Calculated properties

Q: What does r2SCAN on r2SCAN+rVV10 geometries give for one He atom in amorphous phase of Al2SiO5 (remark: not checked against measurements; a learned potential made the glass; in some cells counted from a lower form of the glass)?
A: The median percolation barrier for diffusion through 5 glass cells, each measured from its deepest site is 0.89 eV.

Task: estimate the r2SCAN on r2SCAN+rVV10 geometries result for one CO molecule in amorphous SiBCN containing 8 atomic percent hydrogen (modeled as Si28B24N54C8H10) (remark: not checked against measurements; the glass is a bond-switching model; for the intact gas, which may also react with the glass; may be too low, as a cell with no path isn't counted; in some cells counted from a lower form of the glass).
Answer: median percolation barrier for diffusion through 4 glass cells, each measured from its deepest site 1.50 eV

Task: estimate the rev-vdW-DF2 on r2SCAN+rVV10 geometries result for one Ne atom in a-SiCN:H (21 at.% H, Si46N32C26H28) (at the bottleneck of one simulation cell, in a ring of 6 Si, 3 C and 3 N atoms, centered 0.69 Å from the nearest atom of the unperturbed glass, shortest contact Ne–H 2.15 Å) (remark: not checked against measurements; the glass is a bond-switching model; bonds of the glass change; counted from a lower form of the glass).
Answer: activation energy for diffusion, from the most stable site to the top of the easiest path through the glass 2.16 eV